DFT results

| formula | case | functional | IAO net charge q(Bi) [e] | mean IAO partial charge per coordinated H$_2$PO$_4$ [e] | IAO group charge averaged over the water ligands [e] | IAO charge on the most positive H [e] |
|---|---|---|---|---|---|---|
| aqueous [Bi(H2PO4)2(H2O)4]⁺ | distorted pentagonal pyramidal, singlet, ligand bound by 2 phosphoryl O, protonated at phosphoryl O ×4; ligand, in any protonation state: phosphate | ωB97M-V/SMD//B3LYP-D4 with no outer waters | 1.86 | -0.65 | 0.11 | 0.447 |